* dimer-reconstructed Si(100)-(2×1) surface with each dimer atom capped by one Cl, etch step (*Si)2SiCl2 + HCl(g) → (*Si)SiCl3 + *SiH (HCl breaking the Si-Si back bond; once the site has reacted with 1 HCl), lateral cell area of 1.18 nm²: transition-state theory on ωB97M-V//r2SCAN+rVV10 with a CCSD(T) cluster correction (remark: r2SCAN+rVV10 missed its lab check on barriers; includes the strain of a crowded layer) log10 of the pseudo-first-order rate constant in s⁻¹ per free site, from the gas at 1 Torr and 25 °C -27.4, log10 of the pseudo-first-order rate constant in s⁻¹ per free site, from the gas at 1 Torr and 250 °C -14.6, log10 of the pseudo-first-order rate constant in s⁻¹ per free site, from the gas at 1 Torr and 600 °C -7.6, log10 of the rate constant (s⁻¹) from the adsorbed state at 25 °C -21.8, log10 of the rate constant (s⁻¹) from the adsorbed state at 250 °C -8.0
* F-terminated α-cristobalite SiO2(101) (4.9 F nm⁻²), etch step (*O)SiF3 + HCl(g) → *OH + SiClF3(g) (HCl breaking the last Si-O back bond; once the site has reacted with 2 HF), periodic slab with a lateral area of 1.63 nm²: transition-state theory on r2SCAN+rVV10 (remark: this method missed its lab check on barriers) common logarithm of the rate in s⁻¹ per empty site for crossing the barrier from the gas at 1 Torr and 25 °C -16.6, common logarithm of the rate in s⁻¹ per empty site for crossing the barrier from the gas at 1 Torr and 250 °C -8.8, common logarithm of the rate in s⁻¹ per empty site for crossing the barrier from the gas at 1 Torr and 600 °C -4.5, log10 of the rate constant in s⁻¹ for reaction from the adsorbed state at 25 °C -11.4, log10 of the rate constant in s⁻¹ for reaction from the adsorbed state at 250 °C -1.8, log10 of the rate constant in s⁻¹ for reaction from the adsorbed state at 600 °C 3.3